Computed values

Q: What does DFT (PBE) give for CdZnS2 (space group P-4m2) (-1.5% (001) biaxial strain) (remark: without LO-TO splitting)?
A: The highest zone-center phonon frequency is 298 cm-1.

Task: estimate the DFT (PBE) result for Sc2InN3 (space group P-3m1) (remark: without LO-TO splitting).
Answer: highest zone-center phonon frequency 601 cm-1